We ran PBEsol on a (110) film of RhPdZnGa (about 8 Å thick, with Cd for the outermost Ga) (remark: doubtful) and found that its density of states within about 0.2 eV of the Fermi energy is 0.452 states/eV per atom. When gallium tantalate (GaTaO4) in Pbcn is calculated with MACE-MPA-0 (machine-learned potential), the volume per atom is 10.9 A^3/atom. When a neutral missing N atom (v(N)) (next to 6 Mo) in Ti2Mo6CN3 in C2 (36-atom host supercell, chemical potentials taken from the elemental phases) is calculated with r²SCAN+SOC (remark: doubtful: it includes the strain energy of another functional's geometry), the energy of formation is 1.71 eV. We ran PBEsol on a Mn dopant on a Cr site (Mn(Cr)) in CrHfCN in Cm (site fraction 1/8) (remark: doubtful) and found that its total magnetic moment per cell is 0.282 μB and its maximum site-projected spin moment is 2.011 μB. When Ba2SnBi2 in Immm is calculated with PBEsol, the θD from elastic constants is 149.6 K. We ran MACE-MPA-0 (machine-learned potential) on a Co dopant on a Cu site (Co(Cu)) (site 4 of 5) in Pt6Cu5 in P1 (site fraction 1/15) and found that its substitution energy E_sub is 0.38 eV. When CaHf4S8 in R-3m is calculated with r2SCAN, the a-axis lattice constant is 7.226 Å and the c-axis lattice parameter is 19.95 Å. When a neutral missing La atom (v(La)) in LaMnNP in P4/nmm (supercell of 32 atoms) is calculated with r2SCAN, the density of states within about 0.4 eV of the Fermi energy is 0.223 states/eV per atom, the spin polarisation of the electronic states near the Fermi level is 2.10 %, the total magnetic moment per cell is 14.12 μB and the maximum site-projected spin moment is 2.011 μB.